Computed values

Calculations on Mg2ZnO3 (space group #164) with HSE yield a calculated energy gap of 4.97 eV.

Calculations on Ac2SnTe (space group #141) with r2SCAN+rVV10 yield a calculated energy gap of 0.00 eV.

With r²SCAN, we obtain for Sc4CoZn3 (space group #123) a calculated energy gap of 0.00 eV.

Calculations on BeCdSi2P4 (space group #82) with HSE yield a calculated energy gap of 2.04 eV.

Calculations on ScNb2O6 (space group P42/mnm) with r2SCAN+rVV10 yield a calculated energy gap of 0.00 eV.

With HSE, we obtain for Mg2AlCr3S8 (space group #166) a calculated energy gap of 2.83 eV.

With an optimally tuned hybrid with spin-orbit coupling, we obtain for smithsonite (ZnCO3) (space group #167) a calculated energy gap of 7.35 eV.

Calculations on Y2Rh3In (space group #164) with r²SCAN yield a calculated energy gap of 0.00 eV.

Calculations on Au2SnO3 (space group #19) with G0W0 with spin-orbit coupling yield a calculated energy gap of 1.26 eV.

Calculations on HfGeH (space group #12) with r²SCAN yield a calculated energy gap of 0.00 eV.

With r²SCAN, we obtain for K4ZnF6 (space group #167) a calculated energy gap of 5.73 eV.

Calculations on Cd3ZnTe4 (space group I-42m) with HSE06+D3 yield a calculated energy gap of 1.83 eV.

Calculations on Ag2ZnGeSeS3 (space group #8) with HSE yield a calculated energy gap of 1.41 eV.

With r2SCANh, we obtain for NaCuSe2 (space group #58) a calculated energy gap of 1.08 eV.

In the lab, Ga2Se3 (Cc) shows a band gap of 2.04 eV (β, 77 K, indirect, electroabsorption). With HSE, we obtain for β-Ga2Se3 a calculated energy gap of 2.11 eV.

With G0W0 from HSE06 with spin-orbit coupling, we obtain for RbCO2N4 (space group C2/c) (start: HSE06) a calculated energy gap of 4.44 eV.